Calculated properties

r2SCAN meta-GGA predicts that a Zn atom (bonded to 4 O at 1.92 to 2.04 Å) in a-GaZnO (Ga:Zn = 1:5) (quenched sample no. 1, free of defects) (remark: such values missed their lab check; a learned potential made the glass) has a quadrupole coupling C_Q of ⁶⁷Zn of 18.4 MHz and a field-gradient asymmetry η of 0.38. r2SCAN meta-GGA gives a Zn atom (bonded to 4 O; 3.98 Å from the defect) at an O vacancy holding one H (charge -1; as H on metal; the missing O was bonded to 4 Zn; nearest metals Zn at 1.8 Å, Zn at 1.9 Å, Zn at 2.2 Å, Zn at 2.8 Å and Zn at 3.4 Å) in amorphous In-Zn oxide (In:Zn = 1:5) (remark: such values missed their lab check; a learned potential made the glass; it may ionize in a larger cell; metals trap two of the electrons, and in HSE06 such forms are almost never as stable as charge +1) a quadrupole coupling C_Q of ⁶⁷Zn of -26.3 MHz and a field-gradient asymmetry η of 0.64. HSE06 on r2SCAN geometries predicts that a Zn atom (bonded to 5 O; 3.16 Å from the defect) at interstitial H (charge -1; as H on metal; nearest metals Zn at 1.7 Å, Ga at 1.8 Å, Zn at 2.7 Å, Ga at 2.9 Å and Zn at 3.0 Å) in InGaZnO$_{4}$ (amorphous) (remark: such values missed their lab check; a learned potential made the glass; usually not the lowest form at this charge) has a quadrupole coupling C_Q of ⁶⁷Zn of 27.2 MHz. LAK on r2SCAN geometries gives a Zn atom (bonded to 3 O; to 4 O without the defect; 2.00 Å from the defect) at an O vacancy (charge 0; the missing O was bonded to 1 In and 3 Zn; nearest metals In at 1.2 Å, Zn at 2.0 Å, Zn at 2.4 Å, Zn at 2.8 Å and Zn at 3.3 Å) in a-In–Ga–Zn–O with cation ratio In:Ga:Zn = 3:1:1 (remark: such values missed their lab check; a learned potential made the glass) a quadrupole coupling C_Q of ⁶⁷Zn of 20.6 MHz. LAK on r2SCAN geometries predicts that a Zn atom (bonded to 4 O; 3.77 Å from the defect) at an O vacancy holding one H (charge +1; as H on metal; the missing O was bonded to 4 Zn; nearest metals Zn at 1.9 Å, Zn at 2.1 Å, Zn at 2.4 Å, Zn at 2.8 Å and Zn at 2.9 Å) in a-In–Ga–Zn–O with cation ratio In:Ga:Zn = 1:1:4 (remark: such values missed their lab check; a learned potential made the glass) has a quadrupole coupling C_Q of ⁶⁷Zn of 21.7 MHz. LAK on r2SCAN geometries gives a Zn atom (bonded to 4 O; 3.92 Å from the defect) at interstitial H (charge -1; as a hydroxyl; nearest metals In at 2.3 Å, In at 2.4 Å, In at 2.4 Å, In at 2.8 Å and In at 2.9 Å) in a-In–Ga–Zn–O with cation ratio In:Ga:Zn = 3:1:2 (remark: such values missed their lab check; a learned potential made the glass; it may ionize in a larger cell; metals trap two of the electrons, and in HSE06 such forms are almost never as stable as charge +1) a quadrupole coupling C_Q of ⁶⁷Zn of -20.3 MHz. HSE06 on r2SCAN geometries gives a Zn atom (bonded to 5 O at 2.01 to 2.15 Å) (the lower in coupling of 2 such) in amorphous In-Zn oxide (In:Zn = 1:3) (defect-free, quenched sample 2) (remark: such values missed their lab check; a learned potential made the glass) a quadrupole coupling C_Q of ⁶⁷Zn of 20.8 MHz. r2SCAN meta-GGA predicts that a Zn atom (bonded to 4 O; 3.01 Å from the defect) at an O vacancy holding one H (charge +1; as H on metal; the missing O was bonded to 2 In and 2 Zn; nearest metals Zn at 1.9 Å, In at 2.0 Å, In at 2.2 Å, Zn at 2.4 Å and Zn at 3.0 Å) in a-In–Ga–Zn–O with cation ratio In:Ga:Zn = 5:1:6 (remark: such values missed their lab check; a learned potential made the glass) has a quadrupole coupling C_Q of ⁶⁷Zn of 14.7 MHz and a field-gradient asymmetry η of 0.76. LAK on r2SCAN geometries gives a Zn atom (bonded to 4 O; 3.39 Å from the defect) at an O vacancy (charge 0; the missing O was bonded to 3 In and 1 Zn; nearest metals In at 2.0 Å, In at 2.4 Å, Zn at 2.6 Å, In at 2.8 Å and Zn at 3.4 Å) in a-InZnO (In:Zn = 1:1) (remark: such values missed their lab check; a learned potential made the glass) a quadrupole coupling C_Q of ⁶⁷Zn of 50.7 MHz. r2SCAN meta-GGA predicts that a Zn atom (bonded to 5 O; 2.77 Å from the defect) at interstitial H (charge +1; as a hydroxyl; nearest metals Ga at 2.4 Å, Zn at 2.8 Å, In at 2.8 Å, In at 3.4 Å and In at 3.5 Å) in amorphous In-Ga-Zn oxide (In:Ga:Zn = 2:3:1) (remark: such values missed their lab check; a learned potential made the glass) has a quadrupole coupling C_Q of ⁶⁷Zn of -33.2 MHz and a field-gradient asymmetry η of 0.71. r2SCAN meta-GGA gives a Zn atom (bonded to 5 O; 3.27 Å from the defect) at interstitial H (charge -1; as a hydroxyl; nearest metals Zn at 2.5 Å, In at 2.7 Å, Zn at 2.7 Å, In at 3.0 Å and Ga at 3.1 Å) in amorphous In-Ga-Zn oxide (In:Ga:Zn = 2:2:1) (remark: such values missed their lab check; a learned potential made the glass; metals trap two of the electrons, and in HSE06 such forms are almost never as stable as charge +1; the sign means little, as η is near 1) a quadrupole coupling C_Q of ⁶⁷Zn of 18.6 MHz and a field-gradient asymmetry η of 0.90. HSE06 on r2SCAN geometries predicts that a Zn atom (neighbours O at 1.88, 1.89 and 1.90 Å; nearest metal Ga at 2.91 Å; 2.22 Å from the defect) at an O vacancy (charge +2; the missing O was bonded to 2 In and 2 Zn; nearest metals Zn at 2.2 Å, Zn at 2.4 Å, In at 2.5 Å, In at 2.7 Å and Ga at 2.9 Å) in a-In–Ga–Zn–O with cation ratio In:Ga:Zn = 2:1:1 (remark: such values missed their lab check; a learned potential made the glass; includes a lasting rearrangement of the glass) has a quadrupole coupling C_Q of ⁶⁷Zn of 60.6 MHz and a field-gradient asymmetry η of 0.12. LAK on r2SCAN geometries gives a Zn atom (bonded to 5 O at 1.98 to 2.17 Å) in amorphous In-Zn oxide (In:Zn = 2:1) (defect-free, quenched sample 1) (remark: such values missed their lab check; a learned potential made the glass) a quadrupole coupling C_Q of ⁶⁷Zn of 26.5 MHz. r2SCAN with semicore states predicts that a Zn atom (bonded to 4 O at 1.88 to 1.99 Å) in a-GaZnO (Ga:Zn = 1:2) (quenched sample no. 2, free of defects) (remark: such values missed their lab check; a learned potential made the glass) has a quadrupole coupling C_Q of ⁶⁷Zn of 27.5 MHz. LAK on r2SCAN geometries predicts that a Zn atom (bonded to 5 O; to 4 O without the defect; 2.46 Å from the defect) at interstitial H (charge +1; as a hydroxyl; nearest metals Zn at 2.5 Å, Zn at 2.5 Å, In at 2.5 Å, Ga at 2.8 Å and Ga at 2.8 Å) in amorphous In-Ga-Zn oxide (In:Ga:Zn = 4:2:3) (remark: such values missed their lab check; a learned potential made the glass) has a quadrupole coupling C_Q of ⁶⁷Zn of -12.9 MHz. r2SCAN with semicore states gives a Zn atom (bonded to 4 O at 1.90 to 2.01 Å) in a-In–Ga–Zn–O with cation ratio In:Ga:Zn = 2:1:2 (quenched sample no. 1, free of defects) (remark: such values missed their lab check; a learned potential made the glass) a quadrupole coupling C_Q of ⁶⁷Zn of -22.2 MHz. r2SCAN meta-GGA predicts that a Zn atom (bonded to 5 O; 3.86 Å from the defect) at an O vacancy holding one H (charge -1; as H on metal; the missing O was bonded to 1 In, 1 Ga and 2 Zn; nearest metals Zn at 2.0 Å, Ga at 2.0 Å, In at 2.1 Å, Zn at 2.3 Å and Zn at 3.4 Å) in amorphous In-Ga-Zn oxide (In:Ga:Zn = 1:1:2) (remark: such values missed their lab check; a learned potential made the glass; it may ionize in a larger cell; metals trap two of the electrons, and in HSE06 such forms are almost never as stable as charge +1; the sign means little, as η is near 1) has a quadrupole coupling C_Q of ⁶⁷Zn of 22.3 MHz and a field-gradient asymmetry η of 0.95. LAK on r2SCAN geometries predicts that a Zn atom (bonded to 4 O; 3.56 Å from the defect) at an O vacancy holding two H (charge +2; as one H on metal and a hydroxyl; the missing O was bonded to 3 Ga; nearest metals Ga at 1.8 Å, Ga at 1.9 Å, Ga at 2.2 Å, Ga at 3.4 Å and Ga at 3.7 Å) in amorphous Ga-Zn oxide (Ga:Zn = 5:1) (remark: such values missed their lab check; a learned potential made the glass) has a quadrupole coupling C_Q of ⁶⁷Zn of 32.7 MHz. HSE06 on r2SCAN geometries gives a Zn atom (bonded to 4 O; 2.96 Å from the defect) at interstitial H (charge -1; as a hydroxyl; nearest metals Ga at 2.4 Å, Zn at 2.6 Å, In at 2.7 Å, In at 2.7 Å and Zn at 3.0 Å) in amorphous In-Ga-Zn oxide (In:Ga:Zn = 1:3:6) (remark: such values missed their lab check; a learned potential made the glass; metals trap two of the electrons, and in HSE06 such forms are almost never as stable as charge +1) a quadrupole coupling C_Q of ⁶⁷Zn of -22.5 MHz. r2SCAN meta-GGA predicts that a Zn atom (bonded to 3 O and 1 H; to 4 O without the defect; 1.71 Å from the defect) at an O vacancy holding two H (charge +2; as one H on metal and a hydroxyl; the missing O was bonded to 1 Ga and 3 Zn; nearest metals Zn at 1.8 Å, Zn at 1.9 Å, Zn at 2.1 Å, Ga at 2.4 Å and In at 3.4 Å) in amorphous In-Ga-Zn oxide (In:Ga:Zn = 1:2:1) (remark: such values missed their lab check; a learned potential made the glass) has a quadrupole coupling C_Q of ⁶⁷Zn of 26.2 MHz and a field-gradient asymmetry η of 0.75. HSE06 on r2SCAN geometries predicts that a Zn atom (bonded to 4 O; to 5 O without the defect; 3.27 Å from the defect) at interstitial H (charge +1; as a hydroxyl; nearest metals Ga at 2.4 Å, Ga at 2.6 Å, Zn at 2.6 Å, Zn at 2.6 Å and Zn at 2.6 Å) in a-GaZnO (Ga:Zn = 1:1) (remark: such values missed their lab check; a learned potential made the glass; includes a lasting rearrangement of the glass) has a quadrupole coupling C_Q of ⁶⁷Zn of -22.6 MHz. LAK on r2SCAN geometries predicts that a Zn atom (bonded to 5 O at 1.89 to 2.18 Å) in a-In–Ga–Zn–O with cation ratio In:Ga:Zn = 4:1:1 (quenched sample no. 3, free of defects) (remark: such values missed their lab check; a learned potential made the glass) has a quadrupole coupling C_Q of ⁶⁷Zn of -16.2 MHz. r2SCAN meta-GGA predicts that a Zn atom (with a share of the trapped electrons; neighbours O at 1.94, 2.03 and 2.05 Å; nearest metal In at 2.80 Å; 1.71 Å from the defect) at an O vacancy (charge 0; the missing O was bonded to 1 In, 1 Ga and 2 Zn; nearest metals Zn at 1.7 Å, In at 1.7 Å, Ga at 2.0 Å, Zn at 2.4 Å and Zn at 3.5 Å) in a-In–Ga–Zn–O with cation ratio In:Ga:Zn = 2:1:3 (remark: such values missed their lab check; a learned potential made the glass; it may ionize in a larger cell; includes a lasting rearrangement of the glass; the sign means little, as η is near 1) has a quadrupole coupling C_Q of ⁶⁷Zn of 21.1 MHz and a field-gradient asymmetry η of 0.90. r2SCAN meta-GGA predicts that a Zn atom (bonded to 5 O; to 4 O without the defect; 3.69 Å from the defect) at an O vacancy holding one H (charge -1; as H on metal; the missing O was bonded to 1 In, 1 Ga and 1 Zn; nearest metals Zn at 1.8 Å, In at 2.3 Å, Ga at 2.8 Å, Zn at 3.2 Å and Ga at 3.5 Å) in a-In–Ga–Zn–O with cation ratio In:Ga:Zn = 1:3:2 (remark: such values missed their lab check; a learned potential made the glass; metals trap two of the electrons, and in HSE06 such forms are almost never as stable as charge +1; includes a lasting rearrangement of the glass) has a quadrupole coupling C_Q of ⁶⁷Zn of 15.1 MHz and a field-gradient asymmetry η of 0.10.